First-principles data

Zr2AgIn (space group P4/mmm) by WC => cell volume per atom 20 Å3/atom
InScSb2S6 (space group R3m), under biaxial strain of -1.5% in the (0001) plane by GW (G0W0 from PBEsol) => theoretical band-gap energy 1.0 eV
Zr2NaKO6 (space group Cm) by r2SCAN+D3(BJ) => average electron effective mass 1.22 m₀
NiRhCaSi2 (space group I-4m2), uniaxial strain ε = +2.4% along [110] by HSEsol => cell volume per atom 16 Å3/atom
ZnPb2Se2Te (space group P-3m1) by HSE => theoretical band-gap energy 0.2 eV
AgCu2Au3 (space group C2/m) by PET-MAD-S 1.6 (machine-learned potential) (remark: doubtful: the cell and its end members may not have kept one structure) => E_mix (ref. AuCu and AuAg, both P4/mmm) 35.01 meV per atom
Mg4SbPN6 (space group Cm) by LAK => theoretical band-gap energy 3.0 eV
rock-salt ScN (space group Fm-3m), +3% biaxial strain in the (110) plane, other dimensions held by r²SCAN => lowest optical phonon frequency at Γ (imaginary shown as negative) 209.4 cm-1